DFT results

TiSnS4 (P3m1), neutral S-on-Sn antisite (site 2 of 2), 36-atom cell, from the pure elements
functional: r2SCAN+D3(BJ)
defect formation energy: 2.99 eV

monoclinic AsGeSc4Te2 (P2/m, no. 10), point defect V_{Sc}^× (next to 2 As, 1 Ge and 3 Te), 32-site supercell, all Δμ = 0 relative to the elemental phases
functional: PBEsol
defect formation energy: 2.97 eV

HfRuPdGa (I-4m2), neutral Ga-on-Pd antisite, 32-atom cell, from the pure elements
functional: r²SCAN
defect formation energy: 1.83 eV

hexagonal OSb2Sr2Zn2 (P63/mmc, no. 194), point defect Li_{i}^×, 42-site supercell, all Δμ = 0 relative to the elemental phases
functional: MACE-MPA-0 (machine-learned potential)
defect formation energy: -0.52 eV

PtS2O8 (C2/m), neutral Cu interstitial, 33-atom cell, from the pure elements
functional: HSE06+D3(BJ)
remark: doubtful: it includes the strain energy of another functional's geometry
defect formation energy: -0.71 eV

orthorhombic Al4CaO8Sr (Imm2, no. 44), point defect V_{O}^× (site 3 of 3), 42-site supercell, all Δμ = 0 relative to the elemental phases
functional: r²SCAN
defect formation energy: 6.59 eV

trigonal Ba3MgNbO9Ta (P3m1, no. 156), point defect Ba_{i}^×, 30-site supercell, all Δμ = 0 relative to the elemental phases
functional: PET-OMat-S (machine-learned potential)
defect formation energy: 7.93 eV

hexagonal C3Hf4Sb (P63/mmc, no. 194), point defect H_{i}^×, 48-site supercell, all Δμ = 0 relative to the elemental phases
functional: PET-OMAD-S (machine-learned potential)
defect formation energy: 0.56 eV

monoclinic AgScTe2 (P2/m, no. 10), point defect V_{Te}^× (site 2 of 2), 32-site supercell, all Δμ = 0 relative to the elemental phases
functional: PET-OMat-S (machine-learned potential)
defect formation energy: 1.77 eV

trigonal Pd2Se3Sn (P-3, no. 147), point defect He_{i}^×, 36-site supercell, all Δμ = 0 relative to the elemental phases
functional: HSE06
remark: doubtful: it includes the strain energy of another functional's geometry
defect formation energy: 0.81 eV

rhombohedral AgMg4Pd2Rh (R-3m, no. 166), point defect V_{Pd}^×, 32-site supercell, all Δμ = 0 relative to the elemental phases
functional: revTPSS
remark: doubtful: it includes the strain energy of another functional's geometry
defect formation energy: 1.68 eV

rhombohedral CoRuSi3V (R3m, no. 160), point defect Ru_{Co}^×, 24-site supercell, all Δμ = 0 relative to the elemental phases
functional: PBEsol
defect formation energy: 0.55 eV

trigonal Hf4Se10Ta (P-3m1, no. 164), point defect Hf_{Se}^× (site 3 of 5), 45-site supercell, all Δμ = 0 relative to the elemental phases
functional: r2SCAN+D3(BJ)
defect formation energy: 4.45 eV

orthorhombic AgKPRb (Amm2, no. 38), point defect Ag_{Rb}^×, 32-site supercell, all Δμ = 0 relative to the elemental phases
functional: PET-OMAD-S (machine-learned potential)
defect formation energy: 1.27 eV

CdSnZn2O4 (Pm), neutral Zn-on-Sn antisite, 32-atom cell, from the pure elements
functional: HSE06+D3(BJ)
remark: doubtful: it includes the strain energy of another functional's geometry
defect formation energy: 0.80 eV

trigonal Hf3S4Te2 (P-3m1, no. 164), point defect V_{Te}^×, 36-site supercell, all Δμ = 0 relative to the elemental phases
functional: r2SCAN+D3(BJ)
defect formation energy: 3.08 eV

orthorhombic NiSi3V12 (Pmmm, no. 47), point defect Si_{V}^× (site 1 of 5), 32-site supercell, all Δμ = 0 relative to the elemental phases
functional: PET-MAD-S 1.6 (machine-learned potential)
defect formation energy: -0.54 eV

monoclinic C2GeSi13 (Cm, no. 8), point defect O_{i}^×, 32-site supercell, all Δμ = 0 relative to the elemental phases
functional: LDA
remark: doubtful: it includes the strain energy of another functional's geometry
defect formation energy: -3.75 eV

tetragonal Au8Ti (I4/mmm, no. 139), point defect V_{Au}^× (next to 10 Au and 2 Ti), supercell of 27 atoms, under gold-rich conditions
functional: SOGGA11
remark: doubtful: it includes the strain energy of another functional's geometry
defect formation energy: 0.85 eV

rhombohedral HLaO (R-3m, no. 166), point defect V_{H}^×, 24-site supercell, all Δμ = 0 relative to the elemental phases
functional: r2SCAN+D3(BJ)
defect formation energy: 1.40 eV

trigonal HgSe3TeZn3 (P3m1, no. 156), point defect O_{i}^×, 32-site supercell, all Δμ = 0 relative to the elemental phases
functional: HSE06
remark: doubtful: it includes the strain energy of another functional's geometry
defect formation energy: 0.91 eV

Hf4BC3 (Pm-3m), neutral Hf vacancy (next to 6 C), 32-atom cell, from the pure elements
functional: r2SCAN+rVV10
remark: doubtful: it includes the strain energy of another functional's geometry
defect formation energy: 10.32 eV

rhombohedral Ag3Al3Co (R3m, no. 160), point defect V_{Ag}^× (site 1 of 3), 28-site supercell, all Δμ = 0 relative to the elemental phases
functional: r²SCAN
remark: doubtful
defect formation energy: 0.78 eV

tetragonal BiLa6Sn (P4/mmm, no. 123), point defect Bi_{La}^× (next to 2 Bi, 8 La and 2 Sn), 32-site supercell, all Δμ = 0 relative to the elemental phases
functional: r2SCAN-L
remark: doubtful: it includes the strain energy of another functional's geometry
defect formation energy: -1.06 eV